Calculated properties

## CuScO2 (P63/mmc), on the lattice of CuGaO2
GGA-PBEsol results
remark: without LO-TO splitting
highest zone-center phonon: 819 cm-1

## Co<sub>4</sub>AlGe (P-6m2)
SevenNet-l3i5 (machine-learned potential) results
remark: without LO-TO splitting
highest zone-center phonon: 360 cm-1

## silica (C2/c), biaxially strained by -0.8% in the (010) plane
GGA-PBEsol results
calculated band gap: 5.5 eV
measured: unstrained SiO2 (quartz, P3121): band gap = 9.0 eV (approximate)

## LaYAl<sub>2</sub>O<sub>6</sub> (I-42m), [100] axis strained uniaxially by +1.6%
SCAN results
calculated smallest direct gap: 4.209 eV

## Ni<sub>2</sub>AgSn (Fm-3m)
GGA-PBE results
density of states within about 0.2 eV of the Fermi level: 0.548 states/eV per atom
mean Fermi velocity: 6.334 10⁵ m/s

## titanium orthosilicate (F-43m), P = 6 GPa
rigid-ion Morse (force field) results
volume: 19 Å³/atom

## Ti2VCN2 (C2), Imm2 order
r²SCAN results
density of states within about 0.4 eV of the Fermi level: 0.446 states/eV per atom

## Ir<sub>2</sub>NiCuAl<sub>4</sub> (Cmmm), [010] axis strained uniaxially by +2.4%
TPSS results
density of states within about 0.2 eV of the Fermi level: 0.314 states/eV per atom

## LuAuSn (P63mc)
MACE-MPA-0 (machine-learned potential) results
formation energy: -0.8 eV/atom

## Sn2SSe (P3m1)
GGA-PBEsol results
remark: without LO-TO splitting
highest zone-center phonon: 221 cm-1

## TiVO<sub>4</sub> (I-4m2)
GGA-PBE results
lattice constant a: 3.770 Å
lattice constant c: 9.562 Å
density: 3.978 g/cm³
mean distance to the nearest neighbour: 1.928 Å
shortest distance from V to its first shell of neighbours: 1.921 Å
longest distance from V to its first shell of neighbours: 1.952 Å

## Ba<sub>3</sub>ZrTi<sub>2</sub>O<sub>9</sub> (Cmmm), [100] axis strained by +1.6%, remaining dimensions unchanged
rigid-ion Morse (force field) results
energy relative to the unstrained cell: 3.194 meV/atom
uniaxial stress, positive in tension: 4.666 GPa